First-principles data

## Li9MgCo2O3 (P-3m1)
PET-OMat-S (machine-learned potential) results
Voigt–Reuss–Hill shear modulus: 23.77 GPa
Young's modulus E in the Hill approximation: 60.64 GPa
highest zone-center phonon frequency of the computed cell: 518.1 1/cm
Poisson's ratio from the Hill-averaged bulk and shear moduli: 0.275
polycrystalline longitudinal elastic wave velocity vl: 5.895 km/s
speed of sound (shear waves, polycrystal): 3.282 km/s